DFT (r2SCAN) gives the (20-21) surface plane of Pt3LiP (space group P-62m) a surface energy of 1.2 J/m2.
DFT (r2SCAN) predicts that the (001) surface of PrRuGe (space group P4/nmm) has a surface energy of 0.5 J/m2.
DFT (r2SCAN) predicts that the (001) surface plane of Ag7Sb (space group Pmmn) has a surface energy of 0.5 J/m2.
r²SCAN+rVV10 gives the (110) surface plane of Ta5Si2Sb (space group I4/mcm) a surface energy of 2.4 J/m2.
r²SCAN+rVV10 gives the (001) surface plane of Hf2Te (space group C2/m) a surface energy of 0.4 J/m2.
DFT (r2SCAN) gives the (112) surface of CaLa2S3F2 (space group I4/mmm) a surface energy of 0.6 J/m2.
r²SCAN+rVV10 predicts that the (10-10) surface plane of Ru3ThB2 (space group P6/mmm) has a surface energy of 2.6 J/m2.
DFT (r2SCAN) predicts that the (100) surface of Ca3SiO (space group Pm-3m) has a surface energy of 1.0 J/m2.
DFT (r2SCAN) predicts that the (311) surface plane of HgPtBa2 (space group Fm-3m) (another cut) has a surface energy of 0.5 J/m2.
DFT (r2SCAN) gives the (001) surface of LaAcPtGe (space group Amm2) a surface energy of 0.6 J/m2.
r²SCAN+rVV10 gives the (110) surface plane of Cd2Cs2O3 (space group C2/m) a surface energy of 0.7 J/m2.
DFT (r2SCAN) predicts that the (310) surface plane of Ni2Pr2Li (space group P4/mbm) (no spin) has a surface energy of 0.9 J/m2.
DFT (r2SCAN) predicts that the (001) surface of CoAl12 (space group I4/mmm) has a surface energy of 1.0 J/m2.
r²SCAN+rVV10 gives the (01-12) surface plane of GaCaSiH (space group P3m1) (remark: may be polar) a surface energy of 1.0 J/m2.
r²SCAN+rVV10 predicts that the (102) surface plane of Pt2Pd2SeS3 (space group P-4m2) has a surface energy of 1.0 J/m2.
r²SCAN+rVV10 gives the (100) surface plane of La6Ba2Te7 (space group Fm-3m) a surface energy of 0.5 J/m2.